First-principles data

1. SrCa₃Ni₄(SO₄)₈ [C2, No. 5]: PBEsol incompressibility 62 GPa
2. Mg₂HgTe₃ [Cc, No. 9]: the study of doping limits (r2SCAN, against HSE06's band edges) n-type Fermi-level limit below EC 0.18 eV, p-type Fermi-level pinning energy above the valence-band maximum 0.22 eV
3. TaMo [Cmmm, No. 65], (110) slab: r²SCAN γ_surf 3.17 J/m²
4. Li₂Ba₂HfS₅ [C2/m, No. 12]: r²SCAN mean atomic volume 23.4 Å^3/atom
5. MnGe2Se4 [C2/m]: r2SCAN+U+rVV10 elastic shear modulus 16 GPa, Young modulus 42 GPa
6. RbAg₃Sb₂ [C2/m, No. 12], (100) slab: r²SCAN γ_surf 0.44 J/m²
7. Fe₃GaN [R3̄m, No. 166], (0001) slab: r²SCAN γ_surf 1.65 J/m²
8. body-centered cubic niobium metal: r2SCAN+rVV10 average surface energy of the equilibrium crystal shape 2.597 J/m², area fraction of the dominant facet family in the Wulff shape 51 %, flatness of the equilibrium crystal shape 1, elongation of the crystal's equilibrium form 1, sphericity (Wulff construction) 0.97, E_form (5 nm NP) 0.359 eV per atom; vs expt.: mean surface energy 2.1 J/m² (high temperature, near melting point)
9. CeCoAl4 [Pmma], (001) surface: r²SCAN γ_surf 1.24 J/m²
10. Sc3Rh2Ga9 [Immm], (100) surface: r²SCAN work function 4.41 eV
11. Heusler LiNi₂Ge [Fm3̄m, No. 225]: r²SCAN incompressibility 148 GPa
12. Tm₁₃In₂ [P1̄, No. 2], (101) slab: r²SCAN work function 3.19 eV